First-principles data

Within r²SCAN+rVV10, tetragonal Pd₄Se (001)/cubic MgS (100) is found to have a shortest nearest-neighbor distance across the interface of 2.35 Å and an interface dipole potential of 0.591 eV.